Simulation summary

Compound & System & Theory & Remark & avg. ESP at upper-layer atoms minus avg. ESP at lower-layer atoms [mV] \\
\hline
AbC/AcB structure of antiparallel (AP) bilayer PtS₂ & at 1 GPa vertical pressure, sites listed from the bottom up, capitals for anions & rev-vdW-DF2 with spin-orbit coupling & not checked against measurements & 117.1 \\
AbBcA BaCcB-stacked α-In₂Se₃ bilayer with the fourfold-coordinated sides facing outward & at 1 GPa vertical pressure, sites listed from the bottom up, capitals for anions & HSE06 on r2SCAN+rVV10 geometries & not checked against measurements; a layer's own planes slip at some shifts, so it may keep its form only by symmetry & 19.7 \\
Bernal-stacked bilayer BN in the parallel Ab Bc configuration & at 1 GPa vertical pressure, sites listed from the bottom up, capitals for anions & rev-vdW-DF2 with spin-orbit coupling & not checked against measurements & 160.0 \\
AbC/AcB structure of antiparallel (AP) bilayer PtSe₂ & with -2% biaxial strain applied, stacking notation starts at the bottom, capitals mark anions & rev-vdW-DF2 with spin-orbit coupling & not checked against measurements & 72.6 \\
an antiparallel bilayer of HfSe2 in AbC AcB stacking & under a vertical pressure of 1 GPa, sites lettered from the bottom, anions in capitals & rev-vdW-DF2 with spin-orbit coupling & not checked against measurements & 75.9 \\
an antiparallel bilayer of HfS2 in AbC AcB stacking & at -4% biaxial strain, sites lettered from the bottom, anions in capitals & HSE06 on r2SCAN+rVV10 geometries & not checked against measurements & 43.9 \\
vdW bilayer of InSe with zero twist angle and AbbA BccB stacking & with +4% biaxial strain applied, stacking notation starts at the bottom, capitals mark anions & HSE06 on r2SCAN+rVV10 geometries & not checked against measurements & 29.7 \\